First-principles data

Within r2SCAN+U+rVV10, Mn2(SO4)3 in P-1, No. 2 is found to have a theoretical E_g^dir of 1.26 eV.
ZnFe2GeN4 in P2221 was studied in r2SCAN meta-GGA, where its net magnetization equals 0.00 μB/atom.
Within the learned potential PET-MAD, at its own relaxed structure and not DFT's, MgAlNbO5 in Pbcn, No. 60 is found to have a volume V after geometry optimisation with a machine-learned force field of 10.48 Å^3/atom, a formation energy from a machine learning potential at its own optimized geometries of -3.078 eV atom⁻¹ and a MLIP energy above competing phases (MLIP-relaxed structures) of 31 meV atom⁻¹.
Cu3GaO3 in C2/m, No. 12 was studied in r2SCAN meta-GGA (remark: the magnetic order is undecided), where its maximum magnetic moment on an individual atom equals 0.61 μB, its spontaneous magnetization equals 0.06 T, its abs(P(E_F)) equals 34 % and its energetic preference for ferromagnetism over the lowest-lying alternative ordering equals 0.0 meV per magnetic atom.
Within r2SCAN meta-GGA, Ga2V5S8 in P1 is found to have a ΔE_f of -1.08 eV atom⁻¹.
K4LiSn2N3 in P212121, No. 19 was studied in r2SCAN meta-GGA, where its volume equals 27.6 Å^3/atom.
Pt2Ga3Si in Pn-3m, No. 224 was studied in r2SCAN meta-GGA, where its volume equals 16.9 Å^3/atom.
Within r2SCAN+rVV10, Sb4S3 in R-3m is found to have a volume of 26.4 Å^3/atom.